Crystal  Symmetry  Theory  Result
Co₃Ni  I4/mmm, no. 139  r²SCAN  K0 216 GPa
Fr₄HgSb₂  R-3m, no. 166  G0W0@r²SCAN (with r²SCAN's spin-orbit coupling added)  calculated direct bandgap Eg,dir (G0W0 with SOC) 1.35 eV; calculated difference between the direct and fundamental band gaps (G0W0+SOC) 0.09 eV
Li₂CaNiS₃  R3m, no. 160  r²SCAN  shear modulus 38 GPa; E 95 GPa
ScV₂Ge  P4₂/n, no. 86  r²SCAN  mean atomic volume 17.0 Å^3/atom
ScTi₂N₂  Immm, no. 71  r²SCAN  shear modulus 133 GPa; E 321 GPa
LaMgGaTe₄  I-4, no. 82  the RPA on formation and cohesion (on r²SCAN's orbitals)  formation energy in the random phase approximation -1.02 eV per atom
LiMgSc5V2N8  P3m1  r²SCAN  magnetic moment 0.12 μB per atom
Mn₂TaAl  Fm-3m, no. 225  GGA-PBEsol  mean atomic volume 13.0 Å^3/atom